BiNi2Te2 [#194] was studied in r²SCAN+rVV10, where its shear modulus G equals 25 GPa and its tensile modulus equals 64 GPa.
Within r2SCAN, Cu47RhSn16 [#8] is found to have a shear modulus G of 44 GPa and a tensile modulus of 119 GPa.
Nb7W [#139] was studied in r2SCAN, where its shear modulus G equals 29 GPa and its tensile modulus equals 83 GPa.
Within r²SCAN+rVV10, PbPt2Te3 [#164] is found to have a shear modulus G of 26 GPa and a tensile modulus of 68 GPa.
PZr3 [#86] was studied in PBEsol, where its shear modulus G equals 69 GPa and its tensile modulus equals 177 GPa.
CaGeSr [#129] was studied in r2SCAN, where its shear modulus G equals 22 GPa and its tensile modulus equals 55 GPa.
Within r2SCAN, CoCuGe2Mn [#51] is found to have a shear modulus G of 73 GPa and a tensile modulus of 186 GPa.
Within r2SCAN, O2Ti5 [#15] is found to have a shear modulus G of 89 GPa and a tensile modulus of 228 GPa.
Within r²SCAN+U+rVV10, AsNiO3 [#162] is found to have a shear modulus G of 50 GPa and a tensile modulus of 131 GPa.
Within r2SCAN, Se4Sn3Sr [#166] is found to have a shear modulus G of 30 GPa and a tensile modulus of 74 GPa.
tetragonal O3W [#129] was studied in r²SCAN+rVV10, where its shear modulus G equals 100 GPa and its tensile modulus equals 253 GPa.
AgHf14O32Zr [#1] was studied in r2SCAN, where its shear modulus G equals 96 GPa and its tensile modulus equals 247 GPa.
Within r2SCAN, Fe2Ni7Tb3 [#166] is found to have a shear modulus G of 61 GPa and a tensile modulus of 160 GPa.
N12PtTa11 [#155] was studied in r2SCAN, where its shear modulus G equals 195 GPa and its tensile modulus equals 491 GPa.
C4FeY2 [#72] was studied in r2SCAN, where its shear modulus G equals 69 GPa and its tensile modulus equals 179 GPa.
Within r2SCAN, ScAu2Al [Fm-3m] is found to have a shear modulus G of 23 GPa and a tensile modulus of 66 GPa.
Within r2SCAN, RhSSn [#14] is found to have a shear modulus G of 73 GPa and a tensile modulus of 184 GPa.
Within r²SCAN+rVV10, AsCdPbSb [#9] is found to have a shear modulus G of 18 GPa and a tensile modulus of 48 GPa.
Within r2SCAN, Co5GaMn6 [#65] is found to have a shear modulus G of 100 GPa and a tensile modulus of 245 GPa.
cubic SrTiO3 [Pm-3m] was studied in r²SCAN+rVV10, where its shear modulus G equals 125 GPa and its tensile modulus equals 309 GPa. Experiment gives it a shear modulus of 116.8 GPa and a Young's modulus of 267 GPa.
NbO4Ta [#80] was studied in r2SCAN, where its shear modulus G equals 92 GPa and its tensile modulus equals 244 GPa.
Within r2SCAN, Ni16Si7Ti6 G-phase is found to have a shear modulus G of 116 GPa and a tensile modulus of 295 GPa.
NiSTl [#14] was studied in LDA, where its shear modulus G equals 19 GPa and its tensile modulus equals 49 GPa.
AcZnGa3 [I4mm] was studied in r²SCAN+rVV10, where its shear modulus G equals 44 GPa and its tensile modulus equals 111 GPa.
Within r2SCAN, As3In5Se3 [#25] is found to have a shear modulus G of 17 GPa and a tensile modulus of 44 GPa.
CsLuMgTe3 [#63] was studied in r2SCAN, where its shear modulus G equals 13 GPa and its tensile modulus equals 33 GPa.
Within r²SCAN+rVV10, Ag3Zr2 [#129] is found to have a shear modulus G of 48 GPa and a tensile modulus of 129 GPa.
Within r²SCAN+rVV10, O12Sr3Ta4 [#204] is found to have a shear modulus G of 112 GPa and a tensile modulus of 282 GPa.
AsSb [#160] was studied in LDA, where its shear modulus G equals 35 GPa and its tensile modulus equals 87 GPa.
GeSe6Si2 [#15] was studied in r²SCAN+rVV10, where its shear modulus G equals 18 GPa and its tensile modulus equals 43 GPa.
AuIn3Sr [#107] was studied in r2SCAN, where its shear modulus G equals 22 GPa and its tensile modulus equals 57 GPa.
Within r2SCAN, orthorhombic LaGaO3 [Pnma] is found to have a shear modulus G of 89 GPa and a tensile modulus of 229 GPa.